Calculated properties

According to r2SCAN+rVV10, Sr3Ce2ThP6 in C2/m has a calculated lowest direct bandgap of 0.88 eV and a calculated band gap with SOC of 0.77 eV.

At the DFT-HSE06 level, Na2Ce(CO3)(PO4) in P21/m shows a calculated lowest direct bandgap of 4.55 eV.

According to r2SCAN+rVV10, Ba2FePaS5 in Cmc21 has a calculated lowest direct bandgap of 0.44 eV and a calculated band gap with SOC of 0.40 eV.

According to r2SCAN+U, Cs2KCeCl6 in Fm-3m has a calculated lowest direct bandgap of 2.17 eV.

At the GW (G0W0@r2SCAN) level, As2O5 in P212121 shows a calculated lowest direct bandgap of 4.71 eV, a quasiparticle weight at the valence band maximum of 0.78, a QP weight at the CBM of 0.82, a calculated band gap with SOC of 4.71 eV and a calculated lowest direct bandgap including spin-orbit interaction of 4.71 eV.

At the DFT-HSE06 level, rhombohedral Rb<sub>2</sub>Np<sub>3</sub>RuO<sub>12</sub> in R-3m, rhombohedral shows a calculated lowest direct bandgap of 1.49 eV.

At the DFT-HSE06 level, NSe2 in P1 shows a calculated lowest direct bandgap of 1.76 eV and a calculated band gap with SOC of 1.69 eV.

At the DFT-HSE06 level, Ce2OS2 in Pnma shows a calculated lowest direct bandgap of 2.43 eV.